[r²SCAN] Li4WO5 (P-1): ρ_calc = 5.47 g/cc, E_compound − E_competing phases = -48 meV/atom, atomisation energy per atom = 5.24 eV atom⁻¹
[r²SCAN] Li4 Mo1 O5 (P-1): theoretical min. direct gap = 3.17 eV